Relaxed structures from a DFT study of these cases:
- Mg on Ga's site with added H near the interface of Al2O3 on GaN(0001)
- Mg on Ga's site near the interface of Al2O3 on GaN(0001)

They can include metastable forms and reference structures, such as a clean host or a free molecule. Learned potentials proposed many of the starting structures, and made any amorphous part.

A periodic cell (Al52Ga74H4MgN75O79, net moment 1 μB), relaxed in r2SCAN:
285
Lattice="11.4785 0 0 -0.4415 11.47 0 -0.3313 -0.3754 23.6772" pbc="T T T"
N 7.863 5.501 0.041
N 0.794 10.092 0.035
N 8.742 2.461 0.109
N 2.527 4.009 0.084
N 10.955 4.79 0.123
N 6.542 0.178 0.229
N 0.338 1.692 0.189
N 4.75 6.268 0.167
N 1.686 7.067 0.25
N 6.965 8.557 0.15
N 3.908 9.37 0.189
N 10.047 7.836 0.29
N 9.155 10.892 0.283
Ga 5.161 1.488 0.672
Ga 2.16 2.198 0.701
Ga 7.357 3.742 0.673
Ga 2.546 10.631 0.742
Ga 8.303 0.737 0.848
Ga 10.476 3.014 0.766
Ga 4.314 4.473 0.752
Ga 1.225 5.249 0.8
Ga 9.578 6.008 0.802
Ga 6.556 6.754 0.77
Ga 3.484 7.577 0.815
Ga 0.344 8.362 0.83
Ga 5.672 9.833 0.823
Ga 10.967 11.342 0.793
Ga 8.686 9.086 0.883
N 5.189 1.451 2.663
N 2.115 2.211 2.671
N 10.506 2.981 2.718
N 7.399 3.737 2.674
N 4.31 4.498 2.714
N 1.231 5.273 2.742
N 6.533 6.795 2.731
N 2.544 10.631 2.707
N 10.958 11.383 2.736
N 8.291 0.701 2.775
N 9.616 6.023 2.752
N 3.44 7.571 2.753
N 0.358 8.339 2.765
N 8.727 9.098 2.806
N 5.654 9.864 2.76
Ga 3.436 0.946 3.339
Ga 5.644 3.224 3.331
Ga 6.512 0.194 3.364
Ga 0.357 1.707 3.355
Ga 8.731 2.493 3.368
Ga 2.551 3.986 3.359
Ga 10.945 4.758 3.384
Ga 7.844 5.507 3.358
Ga 4.766 6.282 3.357
Ga 1.676 7.053 3.392
Ga 10.063 7.811 3.388
Ga 6.96 8.576 3.402
Ga 3.874 9.366 3.366
Ga 0.799 10.12 3.399
Ga 9.183 10.892 3.393
N 6.523 0.193 5.314
N 3.429 0.951 5.298
N 0.352 1.706 5.313
N 8.745 2.48 5.325
N 5.647 3.236 5.293
N 2.543 3.995 5.318
N 10.947 4.759 5.337
N 7.852 5.527 5.31
N 4.763 6.301 5.311
N 1.667 7.054 5.339
N 10.068 7.817 5.337
N 6.971 8.597 5.344
N 3.873 9.367 5.316
N 0.789 10.116 5.342
N 9.189 10.892 5.339
Ga 5.191 1.459 5.946
Ga 4.317 4.511 5.927
Ga 6.535 6.805 5.95
Ga -0.084 -0.071 5.986
Ga 8.294 0.692 5.96
Ga 2.108 2.213 5.973
Ga 10.514 2.974 5.979
Ga 7.411 3.748 5.951
Ga 1.227 5.273 5.989
Ga 9.616 6.034 5.965
Ga 3.434 7.58 5.951
Ga 0.348 8.333 5.995
Ga 8.752 9.102 5.971
Ga 5.639 9.88 5.956
Ga 2.552 10.642 5.966
N -0.071 -0.076 7.934
N 8.302 0.68 7.912
N 5.185 1.465 7.891
N 2.103 2.215 7.934
N 10.525 2.964 7.94
N 7.421 3.75 7.899
N 4.317 4.524 7.872
N 9.613 6.028 7.909
N 6.549 6.825 7.894
N 3.433 7.588 7.895
N 0.353 8.328 7.942
N 8.772 9.104 7.915
N 5.642 9.894 7.902
N 2.552 10.648 7.906
N 1.221 5.272 7.954
Ga 8.745 2.463 8.542
Ga 5.642 3.248 8.505
Ga 4.774 6.314 8.49
Ga 6.99 8.627 8.516
Ga 3.871 9.376 8.538
Ga 6.521 0.214 8.554
Ga 3.433 0.947 8.582
Ga 0.356 1.681 8.633
Ga 2.573 3.995 8.551
Ga 10.912 4.762 8.584
Ga 7.853 5.537 8.561
Ga 1.683 7.07 8.603
Ga 10.07 7.794 8.611
Ga 0.806 10.109 8.618
Ga 9.206 10.887 8.577
N 5.638 3.273 10.428
N 4.799 6.333 10.411
N 6.988 8.685 10.445
N 6.5 0.265 10.5
N 3.425 0.967 10.532
N 8.744 2.464 10.479
N 2.604 3.99 10.511
N 7.809 5.533 10.519
N 1.748 7.013 10.542
N 10.013 7.749 10.522
N 3.865 9.395 10.477
N 0.841 10.123 10.526
N 9.228 10.898 10.523
N 0.349 1.667 10.627
N 10.879 4.76 10.556
Ga 1.224 5.249 11.024
Ga 10.475 2.952 11.148
Ga 7.395 3.732 11.058
Ga 4.378 4.575 11.074
Ga 6.525 6.888 11.073
Ga 3.487 7.604 11.09
Ga 8.785 9.117 11.099
Ga 5.637 9.942 11.064
Ga 8.292 0.681 11.178
Ga 5.161 1.543 11.171
Ga 2.127 2.232 11.214
Ga 2.538 10.655 11.192
Ga 9.532 6.051 11.275
Ga -0.489 11.284 11.286
Mg 0.339 8.308 11.41
H 8.325 0.618 12.71
O 6.598 7.395 12.835
O 4.811 1.944 12.942
O 7.317 3.376 12.879
O 4.771 4.784 12.917
O 1.095 5.035 12.854
O 3.891 7.509 12.889
O 9.089 8.968 12.931
O 5.352 9.997 12.88
O 1.836 2.465 13.054
O 10.386 3.007 13.082
O 9.026 6.125 13.141
O -0.219 10.675 13.076
O 2.571 10.861 13.087
O 0.213 7.838 13.337
Al 5.604 3.317 13.75
Al 8.156 7.679 13.673
Al 0.497 3.595 13.803
Al 5.307 8.378 13.81
Al 8.723 2.901 13.89
Al 4.025 6.069 13.924
Al 4.176 10.885 13.93
Al 0.834 6.361 13.996
Al 10.594 9.182 14.099
Al 1.135 11.165 14.301
Al 2.83 2.421 14.546
O 8.641 1.326 14.749
O -0.307 5.202 14.844
O 2.441 6.175 14.786
Al 9.324 5.728 14.921
O 6.965 8.62 14.863
O 5.517 0.468 15.014
O 4.118 3.606 15.001
O 4.247 9.414 14.969
O 0.39 0.821 15.125
O 5.09 6.858 15.059
O 9.599 7.61 15.128
O 3.019 0.769 15.236
O 6.641 2.974 15.233
O 8.966 4.006 15.198
O 9.45 10.235 15.228
O 0.727 9.696 15.276
Al 10.132 0.496 15.362
O 1.351 3.161 15.378
Al 7.01 1.169 15.591
O 7.517 5.927 15.676
Al 7.963 9.634 15.953
Al 6.499 7.315 16.133
Al 7.455 4.21 16.305
Al 4.482 0.839 16.501
Al 2.416 6.481 16.529
Al 0.614 1.96 16.628
Al -0.176 5.036 16.641
O 7.249 11.091 16.556
Al 4.345 3.963 16.732
Al 4.059 9.152 16.658
O 10.322 1.405 16.852
O 0.746 6.449 16.918
O 2.571 8.212 16.857
Al 0.982 9.136 16.909
O 9.723 5.815 16.982
Al 9.607 7.601 17.035
O 7.959 8.275 17.106
O 6.135 1.433 17.209
O 3.809 2.371 17.288
O 5.919 4.516 17.383
O 3.238 5.213 17.434
O 5.315 8.049 17.351
O 10.776 8.882 17.444
O -0.049 3.525 17.52
O 3.962 10.748 17.458
O 8.499 3.805 17.788
Al 9.571 2.451 18.028
Al 7.142 0.367 18.078
O 1.498 1.379 18.107
O 1.561 9.862 18.496
Al 9.056 5.348 18.706
O 8.489 1.185 18.763
Al 3.303 2.324 18.977
O 9.693 7.222 19.019
Al 5.066 7.676 19.067
Al 10.263 9.292 19.124
Al 1.522 -0.016 19.215
Al 5.889 4.638 19.207
O 5.898 10.792 19.248
O -0.636 11.01 19.319
Al 0.302 3.458 19.397
O 2.125 3.671 19.351
Al 2.925 5.316 19.379
O 4.646 6.011 19.439
O 3.743 8.811 19.434
O 8.675 10.117 19.357
Al 4.081 10.653 19.356
O 10.561 2.184 19.518
O 10.704 4.952 19.463
O 1.674 6.64 19.469
O 3.39 0.609 19.605
Al 9.854 0.491 19.681
O 4.803 3.273 19.68
O 7.531 5.207 19.713
Al 1.941 8.444 19.66
Al -0.195 6.662 19.819
O 6.494 8.091 19.94
Al 7.105 9.685 19.864
O 0.113 8.5 20.087
O 1.575 -0.273 21.145
O 6.728 2.085 21.348
O 0.534 3.617 21.32
O 3.041 5.132 21.307
O 3.975 10.626 21.327
O 9.315 0.626 21.416
O 5.804 4.771 21.538
O 2.037 8.654 21.479
O 3.402 2.288 21.559
Al 5.237 2.941 21.561
O 8.96 3.857 21.584
O 10.786 6.318 21.563
O 7.233 9.759 21.636
Al 3.163 0.46 21.678
Al 7.601 5.132 21.653
O 8.02 6.921 21.729
O 4.827 7.644 21.749
O 10.021 9.263 21.741
Al 0.471 9.595 21.764
Al 8.346 2.132 21.896
Al 2.232 3.642 21.874
Al 10.606 4.519 21.916
Al 6.629 8.069 21.888
Al 4.475 5.897 21.98
Al 3.664 9.007 22.011
Al 9.629 7.526 22.141
Al 8.757 10.476 22.142
H -0.013 1.297 22.844
H 6.245 -0.225 22.885
H 1.351 6.718 22.907
N 3.094 0.515 23.654
N 5.261 2.869 23.652

A periodic cell (Al52Ga74H4MgN75O79, charge +1), relaxed in HSE06:
285
Lattice="11.4785 0 0 -0.4415 11.47 0 -0.3313 -0.3754 23.6772" pbc="T T T"
N 7.868 5.505 0.048
N 0.797 10.098 0.044
N 8.747 2.464 0.119
N 2.533 4.011 0.075
N 10.961 4.791 0.124
N 6.541 0.182 0.23
N 0.338 1.695 0.198
N 4.75 6.275 0.166
N 6.964 8.561 0.154
N 3.906 9.376 0.191
N 1.685 7.074 0.257
N 10.052 7.841 0.295
N 9.159 10.896 0.286
Ga 5.163 1.492 0.669
Ga 2.16 2.204 0.695
Ga 7.361 3.747 0.673
Ga 4.313 4.482 0.748
Ga 2.546 10.638 0.741
Ga 8.3 0.739 0.845
Ga 10.479 3.02 0.769
Ga 1.23 5.252 0.792
Ga 9.583 6.011 0.797
Ga 6.556 6.758 0.768
Ga 3.484 7.582 0.812
Ga 0.346 8.369 0.836
Ga 5.672 9.839 0.821
Ga 10.968 11.346 0.799
Ga 8.685 9.09 0.877
N 5.181 1.462 2.659
N 2.108 2.223 2.667
N 10.495 2.993 2.72
N 7.388 3.747 2.672
N 4.303 4.509 2.711
N 1.225 5.28 2.735
N 9.606 6.031 2.747
N 6.524 6.804 2.729
N 2.534 10.639 2.717
N 8.278 0.71 2.773
N 3.434 7.579 2.751
N 0.35 8.351 2.778
N 8.714 9.106 2.802
N 5.644 9.873 2.758
N 10.949 11.392 2.751
Ga 3.429 0.962 3.324
Ga 0.349 1.726 3.341
Ga 5.633 3.235 3.326
Ga 6.497 0.203 3.36
Ga 8.718 2.504 3.358
Ga 2.545 3.998 3.351
Ga 10.938 4.772 3.376
Ga 7.833 5.517 3.351
Ga 4.758 6.291 3.355
Ga 1.674 7.056 3.38
Ga 10.046 7.817 3.372
Ga 6.946 8.584 3.397
Ga 3.869 9.369 3.357
Ga 0.79 10.13 3.402
Ga 9.162 10.9 3.377
N 6.494 0.203 5.314
N 3.415 0.97 5.288
N 0.336 1.736 5.305
N 8.722 2.495 5.315
N 5.627 3.249 5.289
N 2.53 4.01 5.312
N 10.933 4.782 5.328
N 7.832 5.54 5.304
N 4.745 6.316 5.311
N 1.66 7.058 5.332
N 10.04 7.826 5.324
N 6.949 8.61 5.342
N 3.862 9.372 5.313
N 9.153 10.905 5.331
N 0.768 10.13 5.388
Ga 11.339 -0.023 5.918
Ga 8.258 0.713 5.945
Ga 5.174 1.478 5.945
Ga 7.388 3.765 5.94
Ga 4.302 4.527 5.923
Ga 6.516 6.817 5.948
Ga 0.319 8.295 5.939
Ga 2.576 10.666 5.917
Ga 2.099 2.235 5.958
Ga 10.484 3.006 5.955
Ga 1.214 5.28 5.986
Ga 9.59 6.042 5.956
Ga 3.421 7.588 5.957
Ga 8.725 9.109 5.957
Ga 5.624 9.89 5.961
N 11.352 -0.029 7.929
N 8.257 0.704 7.9
N 5.144 1.478 7.895
N 2.09 2.236 7.92
N 10.486 3.002 7.913
N 7.388 3.767 7.888
N 4.295 4.545 7.867
N 9.586 6.05 7.899
N 6.524 6.842 7.893
N 3.404 7.61 7.906
N 0.319 8.323 7.936
N 8.742 9.118 7.901
N 5.601 9.907 7.915
N 2.534 10.669 7.908
N 1.199 5.296 7.951
Ga 0.755 10.127 8.129
Ga 8.709 2.489 8.521
Ga 5.612 3.266 8.499
Ga 2.555 4.024 8.544
Ga 4.751 6.332 8.493
Ga 6.959 8.641 8.514
Ga 9.128 10.898 8.537
Ga 6.477 0.232 8.553
Ga 3.401 0.975 8.6
Ga 0.334 1.763 8.57
Ga 10.888 4.796 8.572
Ga 7.826 5.551 8.55
Ga 1.671 7.077 8.628
Ga 10.019 7.807 8.613
Ga 3.841 9.381 8.568
N 5.605 3.278 10.422
N 4.778 6.354 10.413
N 6.971 8.705 10.445
N 6.444 0.275 10.504
N 8.712 2.484 10.457
N 2.589 4.007 10.502
N 10.862 4.795 10.544
N 7.79 5.537 10.51
N 9.984 7.764 10.517
N 3.79 9.42 10.517
N 9.16 10.913 10.489
N 3.364 0.948 10.555
N 0.324 1.759 10.555
N 1.711 7.043 10.564
Ga 7.359 3.742 11.049
Ga 1.218 5.261 11.023
Ga 6.51 6.894 11.045
Ga 11.298 0.009 11.077
Ga 10.427 3.013 11.123
Ga 4.365 4.591 11.07
Ga 3.461 7.596 11.108
Ga 8.778 9.115 11.108
Ga 5.613 9.937 11.053
Ga 8.227 0.717 11.153
Ga 5.119 1.562 11.175
Ga 2.114 2.266 11.202
Ga 9.503 6.055 11.254
Ga 2.58 10.684 11.367
Mg 0.267 8.172 11.5
N 0.709 10.184 11.467
H 8.329 0.638 12.687
O 6.633 7.379 12.812
O 0.115 10.704 12.797
O 4.776 1.972 12.944
O 7.3 3.366 12.869
O 4.762 4.773 12.919
O 1.08 5.001 12.854
O 3.916 7.503 12.904
O 9.182 8.943 12.949
O 5.43 9.951 12.885
O 1.834 2.446 13.039
O 10.364 2.987 13.053
O 9.05 6.127 13.155
O 2.713 10.875 13.233
O 0.234 7.771 13.428
Al 8.176 7.663 13.646
Al 5.598 3.315 13.755
Al 0.478 3.549 13.785
Al 5.361 8.322 13.81
Al 8.7 2.883 13.88
Al 4.05 6.058 13.928
Al 0.859 6.282 14.044
Al 4.318 10.805 13.973
Al 10.595 8.973 14.272
Al 1.255 11.179 14.367
Al 2.844 2.423 14.527
O 8.623 1.298 14.728
O 2.478 6.128 14.793
O -0.308 5.144 14.853
Al 9.332 5.696 14.936
O 7.026 8.575 14.851
O 5.489 0.493 15.033
O 0.351 0.764 14.978
O 4.124 3.589 15.028
O 5.14 6.825 15.048
O 4.367 9.369 15.01
O 6.647 2.963 15.232
O 8.962 3.978 15.188
O 9.65 7.586 15.173
O 9.476 10.206 15.206
Al 10.116 0.476 15.331
O 2.953 0.818 15.338
O 1.336 3.121 15.349
O 0.707 9.685 15.262
Al 7.005 1.165 15.597
O 7.552 5.909 15.698
Al 7.99 9.605 15.95
Al 6.53 7.291 16.14
Al 7.471 4.187 16.315
Al 4.468 0.848 16.54
Al 2.44 6.469 16.529
O 7.261 11.066 16.527
Al 0.643 1.919 16.584
Al -0.157 5.009 16.647
Al 4.094 9.129 16.69
O 10.357 1.403 16.788
Al 4.357 3.951 16.757
O 2.587 8.208 16.821
O 0.759 6.443 16.86
Al 0.993 9.107 16.91
O 9.742 5.779 16.988
Al 9.617 7.56 17.095
O 7.977 8.258 17.108
O 6.156 1.408 17.215
O 3.842 2.374 17.359
O 5.938 4.503 17.396
O 3.25 5.208 17.45
O 5.336 8.008 17.364
O 10.785 8.864 17.447
O -0.02 3.499 17.52
O 3.974 10.734 17.463
O 8.525 3.77 17.787
O 1.472 1.3 18.036
Al 9.623 2.427 18
Al 7.173 0.335 18.063
O 1.563 9.833 18.489
O 8.538 1.147 18.715
Al 9.081 5.299 18.713
O 9.709 7.188 19.009
Al 3.41 2.343 19.07
Al 5.08 7.663 19.085
Al 10.289 9.295 19.131
Al 1.535 -0.028 19.189
Al 5.92 4.642 19.22
O 5.918 10.776 19.241
O -0.622 10.996 19.335
Al 0.329 3.435 19.393
O 2.159 3.642 19.368
Al 2.936 5.31 19.385
O 4.662 5.999 19.449
O 3.749 8.799 19.42
O 8.693 10.097 19.367
Al 4.096 10.641 19.36
O 10.585 2.164 19.505
O 10.733 4.933 19.461
O 1.678 6.632 19.455
O 3.398 0.6 19.595
Al 9.872 0.483 19.687
O 4.867 3.274 19.719
O 7.56 5.191 19.721
Al 1.945 8.434 19.666
Al -0.188 6.646 19.825
Al 7.122 9.677 19.875
O 6.503 8.088 19.954
O 0.117 8.48 20.092
O 1.591 -0.284 21.136
O 0.546 3.609 21.317
O 3.054 5.129 21.303
O 3.98 10.618 21.318
O 9.322 0.625 21.415
O 6.745 2.083 21.372
O 3.417 2.281 21.531
O 2.042 8.648 21.479
Al 5.27 2.951 21.596
O 8.973 3.853 21.593
O 5.825 4.783 21.554
O 10.784 6.308 21.561
O 7.248 9.755 21.642
Al 3.168 0.451 21.673
Al 7.619 5.133 21.668
O 8.03 6.923 21.737
O 4.831 7.648 21.749
O 10.037 9.262 21.749
Al 0.481 9.598 21.768
Al 8.36 2.132 21.91
Al 2.244 3.638 21.863
Al 10.619 4.511 21.916
Al 6.637 8.068 21.896
Al 4.486 5.899 21.978
Al 3.666 9.006 22.014
Al 9.639 7.525 22.145
Al 8.77 10.474 22.143
H 6.246 -0.223 22.888
H -0.018 1.297 22.857
H 1.347 6.731 22.916
N 3.096 0.521 23.651
N 5.262 2.876 23.657

A periodic cell (Al52Ga74H4MgN75O79, charge -1), relaxed in HSE06:
285
Lattice="11.4785 0 0 -0.4415 11.47 0 -0.3313 -0.3754 23.6772" pbc="T T T"
N 7.864 5.501 0.04
N 0.793 10.092 0.033
N 8.744 2.46 0.111
N 2.527 4.008 0.079
N 10.957 4.789 0.119
N 6.964 8.559 0.148
N 6.541 0.178 0.231
N 0.338 1.692 0.19
N 4.749 6.27 0.164
N 3.907 9.37 0.184
N 1.686 7.068 0.25
N 10.047 7.836 0.284
N 9.156 10.892 0.275
Ga 5.161 1.488 0.675
Ga 2.16 2.199 0.704
Ga 7.358 3.742 0.674
Ga 2.546 10.632 0.741
Ga 8.303 0.735 0.849
Ga 10.478 3.015 0.77
Ga 4.312 4.476 0.751
Ga 1.226 5.249 0.8
Ga 9.581 6.008 0.8
Ga 6.556 6.755 0.77
Ga 3.483 7.579 0.817
Ga 0.343 8.362 0.831
Ga 5.671 9.834 0.824
Ga 10.966 11.342 0.795
Ga 8.688 9.086 0.88
N 5.188 1.453 2.66
N 2.116 2.212 2.669
N 10.505 2.983 2.717
N 7.399 3.738 2.67
N 4.31 4.5 2.709
N 1.231 5.273 2.738
N 9.616 6.025 2.746
N 6.533 6.796 2.725
N 3.44 7.572 2.75
N 2.543 10.632 2.702
N 10.957 11.384 2.733
N 8.291 0.702 2.772
N 0.357 8.341 2.761
N 8.726 9.1 2.799
N 5.652 9.865 2.757
Ga 3.435 0.947 3.342
Ga 5.643 3.226 3.334
Ga 6.511 0.195 3.367
Ga 0.357 1.708 3.359
Ga 8.73 2.495 3.37
Ga 2.551 3.987 3.362
Ga 10.946 4.76 3.387
Ga 7.844 5.509 3.359
Ga 4.765 6.284 3.36
Ga 1.675 7.055 3.395
Ga 10.063 7.813 3.391
Ga 6.96 8.578 3.404
Ga 3.872 9.367 3.37
Ga 0.798 10.122 3.402
Ga 9.182 10.893 3.396
N 6.522 0.194 5.311
N 3.428 0.951 5.295
N 0.352 1.707 5.31
N 8.744 2.483 5.321
N 5.646 3.237 5.289
N 2.544 3.996 5.314
N 10.948 4.761 5.333
N 7.853 5.529 5.305
N 4.763 6.302 5.307
N 1.668 7.055 5.335
N 10.068 7.82 5.332
N 6.97 8.599 5.34
N 3.872 9.368 5.313
N 0.788 10.118 5.338
N 9.188 10.894 5.336
Ga 5.19 1.46 5.95
Ga 4.317 4.513 5.931
Ga -0.084 -0.07 5.991
Ga 8.293 0.693 5.963
Ga 2.108 2.215 5.977
Ga 10.514 2.977 5.981
Ga 7.411 3.751 5.952
Ga 1.229 5.276 5.993
Ga 9.617 6.037 5.968
Ga 6.535 6.807 5.952
Ga 3.434 7.58 5.957
Ga 0.349 8.333 6
Ga 8.751 9.103 5.975
Ga 5.638 9.88 5.96
Ga 2.55 10.642 5.972
N -0.075 -0.071 7.932
N 8.297 0.687 7.91
N 5.182 1.468 7.891
N 2.101 2.217 7.931
N 10.523 2.97 7.935
N 7.417 3.756 7.894
N 4.316 4.527 7.87
N 9.613 6.032 7.905
N 6.548 6.828 7.89
N 3.433 7.59 7.894
N 0.353 8.332 7.938
N 8.768 9.109 7.911
N 5.638 9.897 7.9
N 2.548 10.65 7.905
N 1.222 5.276 7.95
Ga 8.742 2.471 8.537
Ga 5.639 3.252 8.505
Ga 4.773 6.319 8.493
Ga 6.987 8.633 8.516
Ga 3.865 9.379 8.54
Ga 6.517 0.217 8.553
Ga 3.427 0.948 8.583
Ga 0.352 1.685 8.63
Ga 2.57 3.998 8.552
Ga 10.913 4.769 8.581
Ga 7.853 5.544 8.559
Ga 1.68 7.076 8.611
Ga 10.07 7.803 8.609
Ga 0.8 10.111 8.621
Ga 9.202 10.892 8.575
N 5.638 3.274 10.428
N 4.806 6.333 10.411
N 6.982 8.69 10.443
N 6.495 0.265 10.499
N 3.421 0.964 10.534
N 8.743 2.476 10.47
N 2.605 3.987 10.51
N 7.814 5.535 10.514
N 1.746 7.014 10.545
N 10.008 7.76 10.516
N 3.859 9.395 10.478
N 0.833 10.13 10.528
N 9.22 10.905 10.521
N 0.344 1.676 10.624
N 10.883 4.767 10.551
Ga 1.236 5.255 11.012
Ga 10.476 2.961 11.133
Ga 7.395 3.736 11.051
Ga 4.379 4.576 11.065
Ga 6.529 6.888 11.059
Ga 3.487 7.592 11.072
Ga 8.785 9.112 11.08
Ga 5.631 9.936 11.05
Ga 8.293 0.688 11.157
Ga 5.16 1.543 11.161
Ga 2.127 2.233 11.202
Ga 9.537 6.058 11.249
Ga 2.535 10.648 11.182
Ga -0.486 11.286 11.265
Mg 0.346 8.292 11.368
H 8.326 0.676 12.699
O 6.602 7.396 12.829
O 4.822 1.939 12.938
O 7.315 3.386 12.879
O 4.753 4.775 12.925
O 1.085 5.036 12.85
O 3.897 7.508 12.882
O 9.089 8.976 12.926
O 5.353 9.99 12.875
O 1.838 2.47 13.054
O 10.385 3.01 13.079
O 9.025 6.134 13.135
O -0.221 10.691 13.079
O 2.573 10.868 13.094
O 0.21 7.847 13.331
Al 5.6 3.312 13.741
Al 8.162 7.683 13.655
Al 0.497 3.593 13.786
Al 5.309 8.372 13.792
Al 8.721 2.901 13.878
Al 4.023 6.077 13.914
Al 4.181 10.871 13.919
Al 0.826 6.366 13.979
Al 10.598 9.198 14.063
Al 1.134 11.166 14.294
Al 2.82 2.423 14.547
O 8.641 1.331 14.754
O -0.315 5.216 14.841
O 2.435 6.18 14.779
Al 9.316 5.731 14.904
O 6.969 8.614 14.857
O 5.507 0.458 15.011
O 4.113 3.589 15.014
O 4.253 9.406 14.965
O 0.391 0.822 15.128
O 5.089 6.858 15.054
O 9.586 7.604 15.13
O 6.636 2.97 15.232
O 8.959 4.011 15.188
O 9.458 10.236 15.223
O 3.007 0.784 15.255
O 0.734 9.704 15.28
Al 10.134 0.496 15.355
O 1.334 3.165 15.376
Al 7.003 1.165 15.577
O 7.513 5.923 15.696
Al 7.973 9.626 15.934
Al 6.499 7.318 16.119
Al 7.458 4.205 16.301
Al 4.476 0.834 16.493
Al 2.412 6.467 16.523
O 7.252 11.081 16.537
Al 0.613 1.954 16.623
Al -0.184 5.026 16.629
Al 4.056 9.14 16.648
Al 4.35 3.949 16.737
O 10.326 1.398 16.849
O 0.754 6.418 16.938
O 2.565 8.202 16.855
Al 0.982 9.134 16.902
O 9.723 5.811 16.991
Al 9.602 7.594 17.021
O 7.961 8.282 17.103
O 6.136 1.414 17.198
O 3.817 2.363 17.308
O 5.313 8.043 17.349
O 5.921 4.497 17.393
O 3.247 5.209 17.435
O 10.78 8.866 17.444
O -0.06 3.518 17.521
O 3.958 10.737 17.452
O 8.504 3.797 17.785
Al 9.578 2.445 18.02
Al 7.148 0.349 18.057
O 1.485 1.382 18.117
O 1.557 9.858 18.494
O 8.493 1.169 18.746
Al 9.061 5.339 18.703
Al 3.312 2.326 18.993
O 9.695 7.217 19.023
Al 5.064 7.676 19.063
Al 10.265 9.28 19.121
Al 1.519 -0.02 19.213
Al 5.892 4.636 19.21
O 5.9 10.784 19.236
Al 4.078 10.647 19.344
O -0.639 11.001 19.32
Al 0.302 3.449 19.39
O 2.126 3.67 19.354
Al 2.928 5.314 19.375
O 4.649 6.011 19.438
O 3.74 8.808 19.431
O 8.678 10.108 19.366
O 10.554 2.178 19.517
O 10.704 4.944 19.47
O 1.676 6.639 19.477
O 3.387 0.604 19.601
Al 9.85 0.485 19.675
O 4.805 3.277 19.693
O 7.536 5.197 19.715
Al 1.938 8.442 19.657
Al -0.196 6.656 19.814
O 6.486 8.094 19.942
Al 7.104 9.683 19.862
O 0.114 8.494 20.088
O 1.575 -0.276 21.14
O 0.536 3.613 21.317
O 3.047 5.127 21.304
O 3.972 10.623 21.318
O 9.307 0.624 21.409
O 6.731 2.099 21.355
O 5.807 4.777 21.54
O 2.036 8.657 21.474
O 3.4 2.282 21.55
Al 5.239 2.948 21.571
O 8.962 3.856 21.589
O 10.783 6.315 21.559
O 7.234 9.756 21.632
Al 3.161 0.454 21.675
Al 7.603 5.129 21.657
O 8.018 6.921 21.727
O 4.825 7.645 21.748
O 10.024 9.26 21.74
Al 0.472 9.595 21.763
Al 8.346 2.134 21.902
Al 2.234 3.64 21.868
Al 10.608 4.518 21.911
Al 6.628 8.068 21.89
Al 4.477 5.897 21.979
Al 3.662 9.008 22.006
Al 9.628 7.523 22.137
Al 8.758 10.472 22.135
H -0.013 1.299 22.849
H 6.245 -0.227 22.889
H 1.35 6.719 22.91
N 3.094 0.516 23.65
N 5.259 2.871 23.653
